Calculated properties

Within HSE06, half-Heusler TiPtGe in F-43m (+1% uniaxial strain along [001]) is found to have a density of 10.02 g/cm³, a mean distance to the nearest neighbour of 2.571 Å, a shortest distance from Pt to its first shell of neighbours of 2.571 Å, a longest distance from Pt to its first shell of neighbours of 2.571 Å and a mean transverse strain of -0.370 %. Within rVV10, AgAuGe2Se2S4 in Cm is found to have a density of 5.060 g/cm³, a mean distance to the nearest neighbour of 2.357 Å, a lattice constant a of 13.61 Å, a lattice constant b of 3.655 Å, a lattice constant c of 9.762 Å and a β of the conventional cell of 95.56 °. Within PBEsol, BaPtGa in P4/nmm is found to have a density of 8.348 g/cm³, a mean distance to the nearest neighbour of 2.808 Å, a lattice constant a of 4.582 Å, a lattice constant c of 7.620 Å and a mean distance from the Pt site to its 4 nearest neighbours of 2.570 Å. RbTlSe in R3m was studied in r2SCAN, where its density equals 5.428 g/cm³, its mean distance to the nearest neighbour equals 3.115 Å, its lattice constant a equals 4.581 Å, its lattice constant c equals 18.62 Å and its mean distance from the Se site to its 6 nearest neighbours equals 3.175 Å. TaNbNi2Ga2 in P-4m2 was studied in HSE06, where its density equals 9.539 g/cm³, its mean distance to the nearest neighbour equals 2.466 Å, its mean distance from Ta to its 4 nearest neighbours equals 2.466 Å and its mean distance from Nb to its 4 nearest neighbours equals 2.467 Å. Within r2SCAN, Na2Te5 in C2/m is found to have a density of 4.736 g/cm³, a mean distance to the nearest neighbour of 2.966 Å, a lattice constant a of 9.964 Å, a lattice constant b of 8.788 Å, a lattice constant c of 5.906 Å and a β of the conventional cell of 112.0 °. HfSTe in P-6m2 was studied in rVV10, where its density equals 7.096 g/cm³, its mean distance to the nearest neighbour equals 2.767 Å, its lattice constant a equals 3.703 Å, its lattice constant c equals 13.33 Å and its mean distance from the Hf site to its 6 nearest neighbours equals 2.767 Å. HfPbSi2CGe3 in Cm was studied in r2SCAN, where its density equals 6.675 g/cm³, its mean distance to the nearest neighbour equals 2.242 Å, its lattice constant a equals 13.54 Å, its lattice constant b equals 3.944 Å, its lattice constant c equals 6.325 Å and its β of the conventional cell equals 98.31 °. BeMg3TeS3 in R3m was studied in HSE06, where its density equals 2.802 g/cm³, its mean distance to the nearest neighbour equals 2.316 Å, its lattice constant a equals 7.941 Å, its lattice constant c equals 9.950 Å and its mean distance from the Mg site to its 4 nearest neighbours equals 2.532 Å. YAg2Al3 in P6/mmm was studied in r2SCAN, where its density equals 5.728 g/cm³, its mean distance to the nearest neighbour equals 2.757 Å, its lattice constant a equals 5.462 Å, its lattice constant c equals 4.327 Å and its mean distance from the Ag site to its 6 nearest neighbours equals 2.677 Å. Within r2SCAN, Y3AuAl3Si2 in P-62m is found to have a density of 5.611 g/cm³, a mean distance to the nearest neighbour of 2.766 Å, a lattice constant a of 6.950 Å, a lattice constant c of 4.250 Å and a mean distance from the Au site to its 9 nearest neighbours of 2.772 Å. Within r2SCAN, SrNi2Ge2 in Fmmm is found to have a density of 6.519 g/cm³, a mean distance to the nearest neighbour of 2.539 Å and a mean distance from Ge to its 4 nearest neighbours of 2.352 Å. Within r2SCAN, germanium antimonide in Fm-3m is found to have a density of 6.726 g/cm³, a mean distance to the nearest neighbour of 2.884 Å, a lattice constant a of 5.769 Å and a mean distance from the Ge site to its 6 nearest neighbours of 2.884 Å. Within PBEsol, ZnAlGaSe4 in I-4 is found to have a density of 4.810 g/cm³, a mean distance to the nearest neighbour of 2.416 Å, a lattice constant a of 5.506 Å, a lattice constant c of 10.88 Å, a mean distance from Al to its 4 nearest neighbours of 2.408 Å and a mean distance from Ga to its 4 nearest neighbours of 2.424 Å. zinc-blende lithium iodide was studied in HSE06, where its density equals 3.393 g/cm³, its mean distance to the nearest neighbour equals 2.771 Å, its lattice constant a equals 6.399 Å and its mean distance from the I site to its 4 nearest neighbours equals 2.771 Å. When LiI (Fm-3m) is measured, the density is 4.06 g/cm³ (activated scintillator). Within r2SCAN, Pb3Si3Ge2 in Pmm2 is found to have a density of 6.359 g/cm³, a mean distance to the nearest neighbour of 2.534 Å, a lattice constant b of 8.635 Å, a lattice constant c of 6.233 Å, a mean distance from Ge to its 4 nearest neighbours of 2.530 Å and a mean distance from Si to its 4 nearest neighbours of 2.558 Å.